DFT results

At the r²SCAN level, the (100) facet of tetragonal YCoC (yttrium cobalt carbide) [P42/mmc] shows a surface energy of 2.05 J/m².
At the r²SCAN level, the (110) facet of tetragonal RuO2 (ruthenium oxide) [P42/mnm] shows a surface energy of 1.25 J/m².
At the r²SCAN level, the (110) surface of MoFe3Al6Si2 [P4/mmm] shows a surface energy of 1.58 J/m².
According to r²SCAN, ZB GaAs (110) has a surface energy of 0.72 J/m². When it is measured, the surface energy is 0.76 J/m² ((110) face, fracture surface energy).
At the r²SCAN level, the (210) surface of Ta2ReOs3Al2 [Pn-3m] shows a surface energy of 3.40 J/m².
At the r²SCAN level, the (310) surface of Ni3InN [Pm-3m] (no spin) shows a surface energy of 1.41 J/m².
At the PBEsol level, the (100) surface of LaCo9Si4 [I4/mcm] shows a surface energy of 2.42 J/m².
At the r²SCAN level, tetragonal Ba4Mn2TiSbO11 (112) [I41md] shows a surface energy of 0.87 J/m².